First-principles data

ωB97M-V//ωB97X-D3(BJ) gives the gas-phase protolysis Nb((CH3)3CN)(N(CH3)2)3 + H2O2 → Nb((CH3)3CN)(N(CH3)2)2(OOH) + HN(CH3)2 (remark: this method missed its lab check on transition metals' reaction enthalpies) a ΔH_rxn at 298 K of -68.3 kJ mol⁻¹, a ΔG of reaction at 100 °C and 1 bar of -72.1 kJ mol⁻¹, a ΔG of reaction at 200 °C and 1 bar of -73.5 kJ mol⁻¹, a ΔG of reaction at 300 °C and 1 bar of -74.8 kJ mol⁻¹ and a ΔG of reaction at 400 °C and 1 bar of -76.2 kJ mol⁻¹.
PBE0-D3(BJ)//ωB97X-D3(BJ) predicts that the gas-phase proton-transfer reaction W(OH)3Cl2 + H2O → W(OH)4Cl + HCl (remark: the same calculation in ωB97M-V missed its lab check on transition metals' reaction enthalpies; strong spin-orbit coupling is left out) has a ΔH_rxn at 298 K of 17.2 kJ mol⁻¹.
r2SCAN-D4//ωB97X-D3(BJ) predicts that the gas-phase ligand exchange HfI4 + In(CH3)3 → Hf(CH3)I3 + In(CH3)2I (remark: not checked against measurements) has a ΔH_rxn at 298 K of -15.4 kJ mol⁻¹.
CCSD(T)//ωB97X-D3(BJ) predicts that the vapor-phase conversion of AlF3 and SiCl(CH3)3 into AlClF2 and SiF(CH3)3 by exchange of ligands (remark: not checked against measurements) has a ΔH_rxn at 298 K of -15.3 kJ mol⁻¹.
ωB97M-V//ωB97X-D3(BJ) gives the gas-phase reaction Sc(N(CH3)2)3 + CH3 → Sc(CH3NCH2)(N(CH3)2)2 + CH4 (remark: this method missed its lab check on transition metals' reaction enthalpies) a ΔH_rxn at 298 K of -99.3 kJ mol⁻¹, a ΔG of reaction at 100 °C and 1 bar of -101.0 kJ mol⁻¹, a ΔG of reaction at 200 °C and 1 bar of -101.3 kJ mol⁻¹, a ΔG of reaction at 300 °C and 1 bar of -101.5 kJ mol⁻¹ and a ΔG of reaction at 400 °C and 1 bar of -101.6 kJ mol⁻¹.
r2SCAN-D4//ωB97X-D3(BJ) predicts that the gas-phase reaction Ru(C2H5)Cp(CO)2 + Si(NH2)(OSiH3)3 → Ru(NHSi(OSiH3)3)Cp(CO)2 + C2H6 (second reactant: a molecular model of an amino group on oxide; surface modeled: silicon oxynitride) (remark: not checked against measurements) has a ΔH_rxn at 298 K of -2.0 kJ mol⁻¹.
PBE0-D3(BJ)//ωB97X-D3(BJ) predicts that the gas-phase ligand exchange Mo(CH2CHCH2)Cp(CO)2 + SiH2I2 → MoCpI(CO)2 + SiH2ICH2CHCH2 (remark: not checked against measurements) has a ΔH_rxn at 298 K of 71.4 kJ mol⁻¹.
r2SCAN-D4//ωB97X-D3(BJ) gives the gas-phase reaction of Mo(CH2CHCHCH2)2 with HI giving the oxidative-addition product MoH(CH2CHCHCH2)2I (remark: the same calculation in ωB97M-V missed its lab check on transition metals' reaction enthalpies; a species has a lower, rearranged form) a ΔH_rxn at 298 K of -184.0 kJ mol⁻¹.
CCSD(T)//ωB97X-D3(BJ) gives the gas-phase silylation SiH3N(CH3)2 + Si2Cl6 → CH3N(CH3)SiH2SiCl3 + SiHCl3 (remark: not checked against measurements) a ΔH_rxn at 298 K of -12.8 kJ mol⁻¹.
r2SCAN-D4//ωB97X-D3(BJ) predicts that the gas-phase oxidative addition Ir(EtCp)(CO) + NH3 → IrH(EtCp)(NH2)(CO) (remark: the same calculation in ωB97M-V missed its lab check on transition metals' reaction enthalpies; strong spin-orbit coupling is left out) has a ΔH_rxn at 298 K of -142.9 kJ mol⁻¹.
ωB97M-V//ωB97X-D3(BJ) predicts that the gas-phase oxidative addition IrH(PF3)3 + HCl → IrH2Cl(PF3)3 (remark: this method missed its lab check on transition metals' reaction enthalpies) has a ΔH_rxn at 298 K of -120.3 kJ mol⁻¹, a ΔG of reaction at 100 °C and 1 bar of -62.5 kJ mol⁻¹, a ΔG of reaction at 200 °C and 1 bar of -46.4 kJ mol⁻¹, a ΔG of reaction at 300 °C and 1 bar of -30.2 kJ mol⁻¹ and a ΔG of reaction at 400 °C and 1 bar of -14.0 kJ mol⁻¹.
ωB97M-V//ωB97X-D3(BJ) predicts that the protolytic cleavage of a ligand from ScBr3 by CH3C(O)OH yielding Sc(CH3C(O)O)Br2 and HBr in the gas phase (remark: this method missed its lab check on transition metals' reaction enthalpies) has a ΔH_rxn at 298 K of -71.6 kJ mol⁻¹, a ΔG of reaction at 100 °C and 1 bar of -62.0 kJ mol⁻¹, a ΔG of reaction at 200 °C and 1 bar of -59.5 kJ mol⁻¹, a ΔG of reaction at 300 °C and 1 bar of -57.1 kJ mol⁻¹ and a ΔG of reaction at 400 °C and 1 bar of -54.8 kJ mol⁻¹.
ωB97M-V//ωB97X-D3(BJ) gives the gas-phase ligand exchange Cu(iPr-amd) + SiCl4 → CuCl + SiCl3N(C(CH3)(NCH(CH3)2))(CH(CH3)2) (iPr-amd: N,N'-diisopropylacetamidinate) (remark: not checked against measurements) a ΔH_rxn at 298 K of -64.5 kJ mol⁻¹, a ΔG of reaction at 100 °C and 1 bar of -57.3 kJ mol⁻¹, a ΔG of reaction at 200 °C and 1 bar of -55.4 kJ mol⁻¹, a ΔG of reaction at 300 °C and 1 bar of -53.4 kJ mol⁻¹ and a ΔG of reaction at 400 °C and 1 bar of -51.6 kJ mol⁻¹.
PBE0-D3(BJ)//ωB97X-D3(BJ) predicts that the gas-phase reaction Al(CH3CH(CH3)O)(CH3)2 + SiF(OSiH3)3 → Al(CH3CH(CH3)O)(CH3)F + Si(CH3)(OSiH3)3 (second reactant: a molecular model of a fluoride; surface modeled: silica) (remark: not checked against measurements) has a ΔH_rxn at 298 K of -48.8 kJ mol⁻¹.
PBE0-D3(BJ)//ωB97X-D3(BJ) predicts that the gas-phase protolysis RhF6 + CH3C(O)OH → Rh(CH3C(O)O)F5 + HF (remark: the same calculation in ωB97M-V missed its lab check on transition metals' reaction enthalpies) has a ΔH_rxn at 298 K of -80.0 kJ mol⁻¹.
optB88-vdW//PBE0-D3(BJ) predicts that the gas-phase reaction CH2CCHNH2 → CH2CCH + NH2 (remark: not checked against measurements) has an enthalpy of reaction at 298 K of 322.9 kJ mol⁻¹.